SiHOC(CH<sub>3</sub>)(CHC(CH<sub>3</sub>)(O))(ads) on Rh(211); RPBE//rev-vdW-DF2 (remark: the same calculation in rev-vdW-DF2 missed its lab check; a bond is so stretched that an adsorbate may be little more than its pieces; some starts fell apart, so it may be short-lived); energy of formation from CH<sub>4</sub>(g), H<sub>2</sub>O(g), SiH<sub>4</sub>(g) and H<sub>2</sub>(g): 4.43 eV
PH<sub>2</sub> adsorbed on the Si-terminated CoSi<sub>2</sub>(111) surface; r2SCAN+rVV10//rev-vdW-DF2 (remark: the same calculation in rev-vdW-DF2 missed its lab check); E<sub>f</sub> (vs. PH<sub>3</sub>(g), H<sub>2</sub>(g)): -1.33 eV
V_O defect in the interface region of Al<sub>2</sub>O<sub>3</sub> on Al<sub>0.25</sub>Ga<sub>0.75</sub>N(0001), 3.2 Å inside the a-Al<sub>2</sub>O<sub>3</sub> layer, measured from interface 2 with the N-face (000-1) of Al<sub>0.25</sub>Ga<sub>0.75</sub>N, site bonded to 3 Al atoms, with the Fermi level at the Al<sub>0.25</sub>Ga<sub>0.75</sub>N VBM and the O<sub>2</sub> molecule as the chemical-potential reference; r2SCAN meta-GGA (remark: one site in one model; includes a wider rearrangement of the stack; not converged with the cell's size; a lower structure may be missing; not checked against measurements); formation energy (q = +2): 1.74 eV
CH2NH2 adsorbed on Co/Si-terminated CoSi(100); rev-vdW-DF2 (remark: this method missed its lab check); formation energy relative to CH<sub>4</sub>(g), NH<sub>3</sub>(g) and H<sub>2</sub>(g): 0.22 eV
interstitial fluorine in amorphous indium gallium zinc oxide (In:Ga:Zn = 2:1:3), fluoride site at q = -1, bond lengths F–Zn 1.94 Å and F–In 2.35 Å, E<sub>F</sub> at the CBM, referenced to ½F<sub>2</sub>; DD-PBE0 (remark: a learned potential made the glass; not checked against measurements; one site in one model); defect formation energy, q = -1: -3.17 eV
extra hydrogen atom in an interstitial position near the SiO<sub>2</sub>/SiC(1-100) boundary (4H polytype), 1.8 Å into the amorphous SiO2 from interface 1, bonded to 1 O at charge +1, bonded to 1 O at charge -1, Fermi level at the VBM of 4H-SiC, against H2 molecules; r2SCAN meta-GGA (remark: one site in one model; not checked against measurements); formation energy (q = +1): -0.51 eV
peroxide defect (q = +2) formed by hole self-trapping in amorphous In-Zn oxide with In:Zn = 1:2, on atoms within a few Å of an O site at the top of the valence band, originally bonded to Zn at 1.93 Å, Zn at 1.97 Å, Zn at 2.00 Å, Zn at 2.03 Å, Fermi level at the conduction band minimum, against the perfect film; r2SCAN meta-GGA (remark: a learned potential made the glass; not checked against measurements, and a related check on crystals missed; one site in one model; the holes would rather be in the valence band); defect formation energy, q = +2: 2.83 eV
single vacancy at the (331) surface of face-centered cubic copper, larger simulation cell, 180 sites, ideal bulk termination; r2SCAN meta-GGA (remark: not checked against measurements); formation energy, with the bulk as the reference state: 0.35 eV
CHC/Ir(211); optB88-vdW//rev-vdW-DF2 (remark: the same calculation in rev-vdW-DF2 missed its lab check); E<sub>f</sub> (vs. CH<sub>4</sub>(g), H<sub>2</sub>(g)): 1.64 eV
interstitial oxygen in amorphous indium gallium zinc oxide (In:Ga:Zn = 5:1:6), at a site where it rests at charge 0 as a peroxide ion, with O bonded to Zn at 2.00 Å, In at 2.18 Å, and O bonded to Zn at 2.05 Å, In at 2.20 Å, In at 2.34 Å, Fermi level at the conduction band minimum, against ½O2; HISS (remark: a learned potential made the glass; not checked against measurements, and a related check on crystals missed; a single hole may be bound too weakly; one site in one model; includes a lasting rearrangement of the glass); defect formation energy, q = -1: 0.05 eV
BN adsorbed on Al-terminated Al3Ti(110); r2SCAN+rVV10//rev-vdW-DF2 (remark: the same calculation in rev-vdW-DF2 missed its lab check); formation energy relative to BH<sub>3</sub>(g), NH<sub>3</sub>(g) and H<sub>2</sub>(g): -0.89 eV
BH<sub>2</sub>/Mo(321); optB88-vdW//rev-vdW-DF2 (remark: the same calculation in rev-vdW-DF2 missed its lab check); E<sub>f</sub> (vs. BH<sub>3</sub>(g), H<sub>2</sub>(g)): -2.54 eV
SiCl<sub>3</sub>/Ru(0001); optB88-vdW//rev-vdW-DF2 (remark: the same calculation in rev-vdW-DF2 missed its lab check); formation energy relative to HCl(g), SiH<sub>4</sub>(g) and H<sub>2</sub>(g): -4.48 eV
an interstitial O2 molecule in amorphous InGaZnO4 of low density (5.24 g/cm³), at a site beside a void where it rests at charge 0 as a triplet O2 molecule, with O bonded to no metal, and O bonded to no metal, Fermi level at the conduction band minimum, against O2 gas; DD-PBE0 (remark: a learned potential made the glass; not checked against measurements, and a related check on crystals missed; without dispersion; one site in one model); defect formation energy, q = 0: 0.03 eV; defect formation energy, q = -1: -0.74 eV; defect formation energy, q = -2: -1.56 eV
H2O/2OH defect from one additional water molecule in amorphous In-Ga-Zn-O (cation composition 5:1:3), at a site beside a void where it rests at charge 0 as two hydroxyls, with O bonded to Zn at 1.93 Å, In at 2.14 Å, and O bonded to In at 2.18 Å, Zn at 2.22 Å, In at 2.25 Å, Fermi level at the conduction band minimum, against water vapour; r2SCAN meta-GGA (remark: a learned potential made the glass; not checked against measurements, and a related check on crystals missed; without dispersion; one site in one model); defect formation energy, q = 0: -0.75 eV
N-vacancy defect near the interface between Si<sub>4</sub>O<sub>5</sub>N<sub>2</sub> and Si(001), 1.9 Å into a-Si<sub>4</sub>O<sub>5</sub>N<sub>2</sub> from interface 2, 3 Si neighbors, E<sub>F</sub> = E<sub>VBM</sub>(Si), N<sub>2</sub> molecule reference; HISS (remark: one site in one model; a lower state of another sort isn't counted; not checked against measurements); formation energy (q = 0): 5.22 eV